{"formula": "LiF(001) surface", "case": "5.9 Å thick", "xc": "HSE06+D3(BJ)", "calculated electronic band gap [eV]": 8.43, "measured": "bulk LiF (rock salt, Fm-3m): band gap = 13.7 eV (mostly low-temperature values)"}
{"formula": "HfTiSi(001) surface", "sg": "Cmcm", "case": "8.6 Å thick", "xc": "GGA-PBE", "mean density of states in a window of roughly ±0.2 eV centred on EF [states/eV per atom]": 1.255}
{"formula": "TiTaAl6", "sg": "Cmmm", "case": "niobium substitutional on tantalum, 1 of 4 replaced", "xc": "GGA-PBE", "mean density of states in a window of roughly ±0.4 eV centred on EF [states/eV per atom]": 0.320}
{"formula": "AlTaO4(110) surface", "sg": "I41md", "case": "9.2 Å thick", "xc": "HSE06@PBE", "calculated electronic band gap [eV]": 4.97}
{"formula": "β-Si3N4(0001) surface", "case": "5.9 Å thick", "xc": "PBE0@PBE", "calculated min. direct gap [eV]": 4.377, "measured": "bulk Si3N4 (γ, spinel, Fd-3m): band gap = 5.05 eV (direct)"}
{"formula": "TaNb3P4", "sg": "Pmm2", "xc": "r2SCAN meta-GGA", "remark": "doubtful", "ΔHf [eV atom⁻¹]": -1.08}
{"formula": "PdCd3(111) surface", "sg": "Pm-3m", "case": "7.2 Å thick", "xc": "GGA-PBEsol", "average nearest-neighbor distance ⟨dNN⟩ [Å]": 2.853, "height difference between the highest and lowest nuclei in the film [Å]": 5.098, "separation of the closest pair of atoms [Å]": 2.763}
{"formula": "Ti8C5", "sg": "R-3m", "case": "neutral Ti vacancy (4-fold site), 26-atom cell", "xc": "r2SCAN meta-GGA", "mean radial displacement of the defect's first coordination shell (positive outward) [Å]": 0.079, "maximum atomic displacement in the host lattice [Å]": 0.112}
{"formula": "rock-salt LuS", "xc": "r²SCAN+D3(BJ)+SOC", "mean density of states in a window of roughly ±0.2 eV centred on EF [states/eV per atom]": 0.381, "Fermi velocity averaged over the Fermi surface [10⁵ m/s]": 9.864}
{"formula": "BaCaF4", "sg": "R-3m", "case": "(11-20) surface, 6.2 Å film", "xc": "GGA-PBEsol", "ionization potential (IP) [eV]": 6.25}
{"formula": "Sc6MgCdC2", "sg": "Fm-3m", "xc": "SevenNet-l3i5 (machine-learned potential)", "ΔHf [eV atom⁻¹]": -0.53}
{"formula": "RuIr", "sg": "P-6m2", "xc": "BLYP", "remark": "doubtful: it includes the strain energy of another functional's geometry", "ΔHf [eV atom⁻¹]": 0.08}
{"formula": "NiAl", "case": "(11-20)-oriented film, ~8 Å thick ({110} of the parent cubic lattice), outermost Al replaced by Sn", "xc": "rev-vdW-DF2", "work function Φ [eV]": 4.66}
{"formula": "Ta2O5(010) surface", "sg": "Cmmm", "case": "19.7 Å thick", "xc": "GGA-PBE", "γ_surf [J/m²]": 0.61}
{"formula": "vacancy-ordered double perovskite Cs2TeCl6", "case": "bismuth substitutional on tellurium, 1 of 4 replaced", "xc": "DFT-LDA", "remark": "doubtful: it includes the strain energy of another functional's geometry", "substitution energy [eV]": -0.28}
{"formula": "ScInAl2N4", "sg": "I-4", "xc": "DFT-LDA", "calculated largest eigenvalue gap in the neighborhood of the Fermi level [eV]": 2.631, "calculated highest occupied to lowest unoccupied eigenvalue gap [eV]": 2.631}